[DD-RSH-CAM] GeSi3 (P-4m2, no. 115), titanium substitutional on germanium, chemically ordered alloy: distance between Ti and its nearest neighbor Si in the 0 charge state = 2.43 Å, displacement of Ti from the lattice site in charge state 0 = 0.69 Å